Computed values

| Crystal | Symmetry | Case | Theory | Remark | Result |
|---|---|---|---|---|---|
| orthorhombic LiZn(CO3)(OH) | Pmn21, #31 | evaluated at temperature T = 300 K | r2SCAN meta-GGA | - | intragrain lattice thermal conductivity along a for a grain size of 100 nm 7.5 W/m·K; lattice thermal conductivity along the b axis within a single 100 nm grain 4.4 W/m·K; intragrain lattice thermal conductivity along c for a grain size of 100 nm 3.0 W/m·K |
| V2W | P-3m1 | - | r²SCAN+SOC | - | m_orb(V) for M ∥ c -0.021 Bohr magnetons |
| rhombohedral Ca3TaO6 | R-3, #148 | - | HSE06 hybrid DFT | - | calculated bandgap 0.15 eV |
| monoclinic CaVO3 | C2/c, #15 | - | r²SCAN+U | - | electron band mass 0.73 m0 |
| AgIrSbO6 | P-31c | 193Ir Mössbauer spectrum | r2SCAN meta-GGA | - | iridium quadrupole splitting Δ -0.80 mm/s; zz component of the Ir electric-field-gradient tensor in its principal axis system -4.97 ×10²¹ V/m²; asymmetry parameter of the electric field gradient at Ir 0.54 |
| rhombohedral Pu3Pd4 | R-3, #148 | - | r2SCAN meta-GGA | - | spectral width of the hyperbolic regime 0.00 eV |
| triclinic Hf7TiO16 | P1, #1 | Al atom occupying a Hf lattice site (Al_Hf), at (0.01, 0.52, 0.06) on Wyckoff site 1a, growth optimized to form this defect | r²SCAN with HSE06 band edges | further charges may be stable | formation energy (E_F = E_g/2) 0.74 eV |
| orthorhombic V6Mn5Fe | Immm, #71 | - | r²SCAN+SOC | - | MAE per unit volume 0.019 MJ/m³; magnetocrystalline anisotropy (MCA) 0.0015 meV per magnetic atom |
| rhombohedral Fe6CoNi | R-3m, #166 | - | r²SCAN+SOC | - | MAE per unit volume -0.047 MJ/m³; magnetocrystalline anisotropy (MCA) -0.0034 meV per magnetic atom |
| rhombohedral LaAlO3 | R-3c | Hf on Al's site next to a vacancy of O | PBE0 | - | E(3+/2+) - E_VBM 3.23 eV; E(2+/+) - E_VBM 3.85 eV; E(+/0) - E_VBM 5.43 eV; E(0/-) - E_VBM 5.59 eV |
| monoclinic Cu2CdSiSe2S2 | C2, #5 | - | r2SCAN meta-GGA | - | rms vibrational amplitude of Cu in the a direction at 298 K 0.131 angstrom; rms displacement of Cu along the b axis at 298 K 0.130 angstrom; rms displacement of Cu along c at 298 K 0.130 angstrom; rms vibrational amplitude of Cd in the a direction at 298 K 0.133 angstrom; rms displacement of Cd along the b axis at 298 K 0.119 angstrom; rms displacement of Cd along c at 298 K 0.119 angstrom |
| monoclinic FeO3 | C2/m, #12 | - | r²SCAN+U+rVV10 | - | electron effective mass for density of states calculations 5.5 m0; electron effective density of states (Nc) at 300 K 3.2e+20 cm^-3; energy separation to the next conduction band of the same spin 0.08 eV; hole effective mass 2.8 m0; density of states effective mass of holes 6.8 m0; effective density of states at the valence band edge at 300 K 4.4e+20 cm^-3 |
| Sc2HfIr5B2 | P4/mbm | - | r2SCAN meta-GGA | - | zz component of the Hf electric-field-gradient tensor in its principal axis system -3.37 ×10²¹ V/m² |
| tetragonal La2ScAu2 | P4/mbm, #127 | Au-197 Moessbauer spectrometry | r2SCAN meta-GGA | - | gold quadrupole splitting Δ 4.09 mm/s; zz component of the Au electric-field-gradient tensor in its principal axis system 34.2 ×10²¹ V/m²; asymmetry parameter of the electric field gradient at Au 0.90 |
| tetragonal Co2GaAl | P4/mmm, #123 | - | r²SCAN+SOC | - | MAE per unit volume -0.049 MJ/m³; magnetocrystalline anisotropy (MCA) -0.0070 meV per magnetic atom |
| monolayer In2Se3-oct stacked on monolayer GeBi2Te4 | - | - | HSE06 with a spin-orbit shift | unreliable, as it has next to no gap | calculated band gap of the bottom layer 0.532 eV; calculated band gap of the top layer 1.504 eV |
| tetragonal HfGeTe | P4/nmm, #129 | - | r²SCAN+SOC | The undoped crystal's own electrons and holes change the coefficient by 10 μV/K or more up to 10²¹ per cm³ at 300 K, up to 10²¹ at 600 K and up to 10²¹ at 900 K, and the second set's often at heavier doping and lower temperature too. Those values, of which some even have their sign reversed, hang on the overlap, and on giving electrons and holes the same relaxation time. r2SCAN can close a real gap. HSE06 gives these bands no gap | intrinsic Seebeck coefficient at 300 K with DOS scattering 4 μV/K |
| tetragonal Pd5AuAl | P4/mmm, #123 | Au-197 Moessbauer spectrometry | r2SCAN meta-GGA | - | gold quadrupole splitting Δ 0.20 mm/s; zz component of the Au electric-field-gradient tensor in its principal axis system 1.93 ×10²¹ V/m²; asymmetry parameter of the electric field gradient at Au 0.00 |
| hexagonal CePt2B | P6222, #180 | - | r2SCAN meta-GGA | - | zz component of the Pt electric-field-gradient tensor in its principal axis system 26.0 ×10²¹ V/m²; asymmetry parameter of the electric field gradient at Pt 0.48 |
| tetragonal Sc5Co2Cu | I4/mcm, #140 | - | r2SCAN meta-GGA | - | Curie point temperature 52 K; mean-field transition temperature T_MF 67 K; Θ_CW 67 K; magnon energy bandwidth 110 meV |
| tetragonal MgGa2SiN4 | I-42m, #121 | - | r2SCAN meta-GGA | - | polaron-renormalised hole mass 1.8 m0 |
| hexagonal Ge2Sb2Te5 | P-3m1 | holes | r²SCAN+SOC | The undoped crystal's own electrons and holes change the coefficient by 10 μV/K or more up to 10¹⁸ per cm³ at 300 K, up to 10¹⁹ at 600 K and up to 10²⁰ at 900 K, and the second set's often at heavier doping and lower temperature too. Those values hang on the gap, and on giving electrons and holes the same relaxation time. r2SCAN usually makes a gap too narrow. HSE06 gives these bands a gap of 0.25 eV | Seebeck coefficient S at T = 900 K and doping concentration 1e+18 cm⁻³ 66 μV/K; Seebeck coefficient S at T = 900 K and doping concentration 1e+19 cm⁻³ 115 μV/K; Seebeck coefficient S at T = 900 K and doping concentration 1e+21 cm⁻³ 94 μV/K |
| tetragonal CrNi14As | P4/mmm, #123 | - | r²SCAN+SOC | - | m_orb(Cr) for M ∥ c 0.004 Bohr magnetons; m_L(Cr) with spins along the a direction 0.009 Bohr magnetons |
| tetragonal La2ZrIrP2O2 | P-4m2, #115 | Ir-193 Moessbauer spectrometry | r2SCAN meta-GGA | - | iridium quadrupole splitting Δ 2.41 mm/s; zz component of the Ir electric-field-gradient tensor in its principal axis system 15.6 ×10²¹ V/m²; asymmetry parameter of the electric field gradient at Ir 0.00 |